Q: What does transition-state theory on r2SCAN+rVV10 give for Mo(CO)6 adsorbed on a full inhibitor layer of CF3COOH (bound by CF3COOH → C2OF3* + O* + ½ H2; 3.4 per nm²), less one molecule per cell, on clean tungsten (110) surface (at a gas pressure of 10 Pa, in a 1.48 nm² simulation cell) (remark: not checked against measurements; the adsorbed precursor has a lower state, perhaps behind a barrier; with estimated vibrations)?
A: The log₁₀ of the equilibrium fractional surface coverage of the undissociated molecule at 250 °C, reactions excluded is -1.0.

Q: What does transition-state theory on r2SCAN+rVV10 give for HfI4 adsorbed on a full inhibitor layer of trimethoxy(propyl)silane (bound by Si(nPr)(OMe)3 + H* → SiC5H13O2* + CH4O; 2.8 per nm²), less one molecule per cell, on a-SiO2 with a surface OH coverage of 4.1 per nm² (at a gas pressure of 10 Pa, in a 1.45 nm² simulation cell) (remark: not checked against measurements; one patch of a glass that a learned potential made; the slab has a lower form; with estimated vibrations)?
A: The log₁₀ of the equilibrium fractional surface coverage of the undissociated molecule at 250 °C, reactions excluded is -0.5.

Task: estimate the transition-state theory on rev-vdW-DF2//r2SCAN+rVV10 result for MoO2Cl2 adsorbed on a full inhibitor layer of butanoic acid (bound by nPrCOOH + OH* → C4H7O2* + H2O; 4.5 per nm²) on a-Al2O3 with a surface OH coverage of 7.2 per nm² (at a gas pressure of 10 Pa, in a 1.11 nm² simulation cell) (remark: not checked against measurements; one patch of a glass that a learned potential made; the slab has a lower form; with estimated vibrations).
Answer: log₁₀ of the equilibrium fractional surface coverage of the undissociated molecule at 400 °C, reactions excluded -10.3

Q: What does transition-state theory on optB88-vdW//r2SCAN+rVV10 give for MoO2Cl2 adsorbed on a full inhibitor layer of 1,3-dimethylimidazol-2-ylidene (bound by IMe → C5H7N2* + ½ H2; 2.6 per nm²) on clean molybdenum (110) surface (at a gas pressure of 10 Pa, in a 1.54 nm² simulation cell) (remark: not checked against measurements; the inhibitors move aside, over an unknown barrier; with estimated vibrations)?
A: The log₁₀ of the equilibrium fractional surface coverage of the undissociated molecule at 400 °C, reactions excluded is -3.4.

Task: estimate the transition-state theory on rev-vdW-DF2//r2SCAN+rVV10 result for tricarbonyl(trimethylenemethane)ruthenium adsorbed on a full inhibitor layer of trichloro(propyl)silane (bound by Si(nPr)Cl3 → SiC3H7Cl* + 2 Cl*; 1.3 per nm²) on clean ruthenium (0001) surface (at a gas pressure of 10 Pa, in a 1.57 nm² simulation cell) (remark: not checked against measurements; the inhibitors move aside, over an unknown barrier; with estimated vibrations).
Answer: log₁₀ of the equilibrium fractional surface coverage of the undissociated molecule at 250 °C, reactions excluded -3.3

Q: What does transition-state theory on HSE06-D3(BJ)//r2SCAN+rVV10 give for (benzene)(1,3-cyclohexadiene)ruthenium adsorbed on a full inhibitor layer of acetylacetone (enol) (bound by Hacac + NH2* → C5H7O2* + NH3; 3.4 per nm²) on amorphous Si3N4 with 4.3 NH2 and 4.3 NH per nm² (1.16 nm² cell, gas at 10 Pa) (remark: not checked against measurements; one patch of a glass that a learned potential made; the slab has a lower form; with estimated vibrations)?
A: The log₁₀ of the equilibrium fractional surface coverage of the undissociated molecule at 250 °C, reactions excluded is -8.6.

Q: What does transition-state theory on r2SCAN+rVV10 give for H2O adsorbed on a full inhibitor layer of ethanethiol (bound by EtSH → C2H5S* + ½ H2; 6.1 per nm²) on bare Cu(111) (1.48 nm² cell, gas at 10 Pa) (remark: this method missed its lab check on layers' densities and losses)?
A: The log₁₀ of the equilibrium fractional surface coverage of the undissociated molecule at 250 °C, reactions excluded is -8.1.

Task: estimate the transition-state theory on optB88-vdW//r2SCAN+rVV10 result for W(CO)6 adsorbed on clean TiN (100) facet (at a gas pressure of 10 Pa, in a 1.16 nm² simulation cell) (remark: not checked against measurements).
Answer: log₁₀ of the equilibrium fractional surface coverage of the undissociated molecule at 250 °C, reactions excluded -2.6